DFT results

Bi2 Ge1 La6 Te3 (space group #12) / r2SCAN+rVV10 / calculated band gap including spin-orbit coupling: 0.00 eV
yttrium iridium boride Y<sub>2</sub>Ir<sub>5</sub>B<sub>4</sub> (space group #69) / r2SCAN / calculated band gap including spin-orbit coupling: 0.00 eV
gold gallium telluride Au<sub>2</sub>GaTe<sub>3</sub> (space group #9) / HSE06 / calculated band gap including spin-orbit coupling: 0.00 eV
francium thallium silver iodide Fr<sub>2</sub>TlAgI<sub>6</sub> (space group #225) / HSE06 / calculated band gap including spin-orbit coupling: 0.00 eV
La2MgAu4Al3 (space group P-4m2) / r2SCAN / calculated band gap including spin-orbit coupling: 0.00 eV
Bi1 Sb2 Se4 (space group #63) / HSE06 / calculated band gap including spin-orbit coupling: 0.00 eV
LuPtP (space group P-6m2) / HSE06 / calculated band gap including spin-orbit coupling: 0.00 eV
As1 Bi1 O1 Sc3 (space group #11) / r2SCAN / calculated band gap including spin-orbit coupling: 0.00 eV
La1 Ni1 P1 Rh1 Sb1 (space group #129) / HSE06 / calculated band gap including spin-orbit coupling: 0.00 eV
platinum gallium selenide Pt<sub>2</sub>GaSe<sub>3</sub> (space group #164) / HSE06 / calculated band gap including spin-orbit coupling: 0.00 eV
Y<sub>3</sub>Bi intermetallic (space group #86) / r2SCAN+rVV10 / calculated band gap including spin-orbit coupling: 0.00 eV
bismuth selenide Bi<sub>3</sub>Se<sub>4</sub> (space group #12) / r2SCAN+rVV10 / calculated band gap including spin-orbit coupling: 0.00 eV
MgNiSn (space group F-43m) / r2SCAN / calculated band gap including spin-orbit coupling: 0.00 eV
YPt<sub>4</sub>CuGa<sub>2</sub> intermetallic (space group #166) / r2SCAN / calculated band gap including spin-orbit coupling: 0.00 eV
Ge1 Sb2 Ti6 (space group #189) / r2SCAN / calculated band gap including spin-orbit coupling: 0.00 eV
BaBiO3 (space group C2/m) / HSE06 / calculated band gap including spin-orbit coupling: 0.00 eV
lanthanum gallium bismuth antimonide LaGaBiSb (space group #20) / HSE06 / calculated band gap including spin-orbit coupling: 0.00 eV
Hf<sub>2</sub>TiCu<sub>2</sub>Zn<sub>5</sub> intermetallic (space group #127) / r2SCAN / calculated band gap including spin-orbit coupling: 0.00 eV
La<sub>12</sub>Al<sub>5</sub>Sn intermetallic (space group #71) / r2SCAN / calculated band gap including spin-orbit coupling: 0.00 eV
Cu3 Sb1 Se4 (space group #215) / HSE06 / calculated band gap including spin-orbit coupling: 0.00 eV [experiment: Cu3 Sb1 Se4 (I-42m): band gap 0.31 eV (300 K, reported gaps scatter widely, probably defects, absorption)]
CrCu3Au12 (space group P4/mmm) / r2SCAN / calculated band gap including spin-orbit coupling: 0.00 eV
InAlSe2 (space group C2/m) / HSE06 / calculated band gap including spin-orbit coupling: 0.00 eV
hafnium titanium selenide HfTi<sub>2</sub>Se (space group #63) / r2SCAN / calculated band gap including spin-orbit coupling: 0.00 eV
copper indium oxide (space group #122) / HSE06 / calculated band gap including spin-orbit coupling: 0.06 eV / calculated lowest direct bandgap including spin-orbit interaction: 0.10 eV
PbIrBr6 (space group C2/m) / r2SCAN+rVV10 / calculated band gap including spin-orbit coupling: 0.00 eV
LaIn<sub>3</sub>Bi<sub>2</sub> intermetallic (space group #15) / HSE06 / calculated band gap including spin-orbit coupling: 0.00 eV
SrInAs (space group Pnma) / HSE06 / calculated band gap including spin-orbit coupling: 0.00 eV
Bi1 La7 N2 Sb2 (space group #139) / r2SCAN+rVV10 / calculated band gap including spin-orbit coupling: 0.00 eV
TaNb<sub>14</sub>Zn intermetallic (space group #123) / r2SCAN / calculated band gap including spin-orbit coupling: 0.00 eV
SrPd<sub>2</sub>Sn intermetallic (space group #62) / r2SCAN / calculated band gap including spin-orbit coupling: 0.00 eV
Cm<sub>2</sub>SiBr<sub>2</sub> (space group #164) / r2SCAN+rVV10 / calculated band gap including spin-orbit coupling: 0.00 eV
Ca<sub>2</sub>Au<sub>9</sub>Sn intermetallic (space group #166) / r2SCAN / calculated band gap including spin-orbit coupling: 0.00 eV